Computed values

tetragonal Ga(NO2)(NO3)4 (I-4) by DFT-HSE06 -> computed minimum vertical gap between the valence and conduction bands 3.85 eV, computed band-gap energy (incl. SOC) 3.82 eV
Nb2Be3Al (P63/mmc) by DFT-r2SCAN -> E_form -0.33 eV per atom
tetragonal La5RuTe4 (I4/m), (001) face by r²SCAN+rVV10 -> γ_surf 0.61 J/m²
monoclinic Be8PbSi8Sb15 (C2) by DFT-PBEsol -> volume 24.2 Å³/atom
tetragonal ordered Ta2Se0.5S0.5 (P4mm) by r²SCAN+D4 -> E_form -0.61 eV per atom
rhombohedral Y3Pd4 (R-3) by DFT-r2SCAN -> total magnetic moment per atom 0.00 μB per atom
Lu2RhAl4Si2 (I4/mmm) by DFT-r2SCAN -> E_form -0.73 eV per atom
tetragonal HfZr2Ge2 (P4/mbm), (221) face by r²SCAN+rVV10 -> work function Φ 3.97 eV